First-principles data

antifluorite potassium selenide by GW (G0W0@PBE) => calculated direct gap Eg,dir 3.957 eV
BaLa3Sb3S (space group P-6m2) by PBE0 => calculated direct gap Eg,dir 2.318 eV
B5P3As2 (space group R3m) by PBE0 => calculated direct gap Eg,dir 4.200 eV
thallium pyrovanadate (space group P-3m1), uniaxial strain ∥ [1-100]: +1% by PW91 => calculated direct gap Eg,dir 2.653 eV
SnS2 (space group I-42d) by GW (G0W0@LDA) => calculated direct gap Eg,dir 3.035 eV [observed: SnS2 (CdI2 type (C6), P-3m1): smallest direct gap 2.88 eV (direct transition, optical absorption)]
NaLiHgTe2 (space group P-4m2) by PBEsol => calculated direct gap Eg,dir 0.326 eV
LiPb2O6I (space group Fm-3m), +3% biaxial strain in the (111) plane, other dimensions held by HSE06@PBE => calculated direct gap Eg,dir 3.811 eV
ordered PbZr0.5Ti0.5S3 (space group Amm2) by HSE06 => calculated direct gap Eg,dir 1.754 eV